Computed values

HSE06 hybrid DFT gives the (001) surface of Ti₂Nb (I4/mmm) (slab thickness = 8.7 Å) a DOS within ~0.2 eV of EF of 1.099 states/eV per atom.
r2SCAN meta-GGA gives a neutral selenium interstitial (Seᵢ) in ScGeSe (P4/nmm) (supercell of 24 atoms) a maximum host-atom displacement Δr_max of 1.012 Å.
r2SCAN meta-GGA predicts that the (010) surface of Hg₃S₂Te (Cc) (slab thickness = 13.0 Å) has a calculated minimum direct band gap of 0.594 eV.
DD-PBE0 gives a platinum-for-palladium substitution (Pt_Pd) in Cs₂PdS₂ (Cmc2₁) (16.7% Pt substitution) a calculated largest eigenvalue gap in the neighborhood of the Fermi level of 2.417 eV and a calculated E_LUMO − E_HOMO of 2.417 eV.
DFT (PBEsol) predicts that a neutral vacancy on the gold sublattice (V_Au) in BaMgAuZn (R3m) (supercell of 32 atoms) has a DOS within ~0.4 eV of EF of 0.617 states/eV per atom.
PBEsol+DMFT gives La2Co4SiGeN2 (Amm2) a max. long-lived d moment (PM state) of 0.436 μB, a largest instantaneous d-shell magnetic moment of 1.530 μB and a m*/m_band of 1.656.
HSE06 hybrid DFT predicts that Sr₂CaGa₂Ge₂ (Immm) has a calculated bandgap of 0.00 eV.
HSE06 hybrid DFT predicts that the (100) surface of RbKSb2S4 (C2) (15.2 Å film) has a surface energy γ of 0.21 J m⁻².
DFT (PBEsol) gives a neutral vacancy on the thallium sublattice (V_Tl) in KTlAu₂Te₂ (P3̄m1) (supercell of 24 atoms) a DOS within ~0.4 eV of EF of 0.127 states/eV per atom.
SevenNet-l3i5 (machine-learned potential) predicts that CsRbScAgF6 (R3) has a bulk modulus B0 of 42 GPa.
HSE06 hybrid DFT predicts that the (100) surface of FeCoPt (I4mm) (slab thickness = 5.3 Å) has a calculated bandgap of 0.00 eV.
WC predicts that a lead-for-aluminum substitution (Pb_Al) (site 3 of 4) in ordered Ga₀.₅Al₀.₅P (P3m1) (1 out of 16) (remark: doubtful: the moment doesn't fit the electron count, so bands are partly filled on this k-mesh) has a total magnetization of the cell of 0.555 μB and a maximum local spin moment of 0.064 μB.